Calculated properties

[DFT-HSE06] Bi2Se3O10 (space group C2/c, monoclinic), Pb dopant on a Bi site, substitution level 1/4: cell length a = 16.33 angstrom, lattice parameter b = 7.708 angstrom, lattice constant c = 8.249 angstrom, average nearest-neighbor distance at the 7-coordinate dopant site = 2.626 angstrom, atomic volume change ΔΩ/Ω0 = 2.377 %
[PET-OMat-S (machine-learned potential)] ScNiCu (space group I4mm), Pt substituting for Cu, 1 in 9: substitution energy E_sub = -1.20 eV